{"compound": "CaMn2(P2O7)2", "space_group": "P1", "method": "r2SCAN+U", "volume per atom [Å³/atom]": 12.7}
{"compound": "FeSbSe", "space_group": "P21/c", "method": "DFT-HSE06", "theoretical direct band gap [eV]": 1.43, "theoretical band gap in the presence of spin-orbit coupling [eV]": 1.15, "theoretical minimum vertical band gap in the presence of SOC [eV]": 1.43}
{"compound": "Nb2Ru3Si2", "space_group": "R3m", "method": "DFT-r2SCAN", "mean atoms-in-molecules (AIM) basin volume for Nb [Å3]": 13.0, "mean atoms-in-molecules (AIM) basin volume for Ru [Å3]": 17.3, "mean atoms-in-molecules (AIM) basin volume for Si [Å3]": 14.7}
{"compound": "Ti4In2BN", "space_group": "P-3m1", "method": "DFT-r2SCAN", "rigidity modulus [GPa]": 88.0, "elastic modulus [GPa]": 215, "Poisson's ratio": 0.22, "ρ [g/cm³]": 6.07, "incompressibility K [GPa]": 129, "Ranganathan–Ostoja-Starzewski anisotropy index": 0.03}
{"compound": "Ca4AuN2", "space_group": "Cmcm", "method": "DFT-r2SCAN", "Au 5d electron count per atom (filled states)": 9.9, "barycentre of the filled part of the Au 5d band referenced to the Fermi energy [eV]": -5.05, "N 2p electron count per atom (filled states)": 4.8, "barycentre of the filled part of the N 2p band referenced to the Fermi energy [eV]": -1.86}
{"compound": "Ag6Al5", "space_group": "Cm", "method": "DFT-r2SCAN", "C_abs/V of a small sphere in water (400–700 nm) [μm²/μm³]": 10, "C_abs/V of a small sphere in water (700–1350 nm) [μm²/μm³]": 2.2}
{"compound": "Ag5Zn", "space_group": "Cm", "method": "DFT-r2SCAN", "Im ε_inter at ħω = 0.5 eV": 86, "Im ε_inter at ħω = 0.75 eV": 49, "Im ε_inter at ħω = 1 eV": 22, "Im ε_inter at ħω = 1.25 eV": 12, "Im ε_inter at ħω = 1.5 eV": 10, "Im ε_inter at ħω = 2 eV": 5.4}
{"compound": "Ba2Ag6Ga3", "space_group": "P-62m", "method": "DFT-r2SCAN", "Ba 5d partial density of states at the Fermi level per eV per Ba atom": 0.86, "Ag 4d partial density of states at the Fermi level per eV per Ag atom": 0.069, "Ga 4s partial density of states at the Fermi level per eV per Ga atom": 0.052, "Ga 4p partial density of states at the Fermi level per eV per Ga atom": 1.23}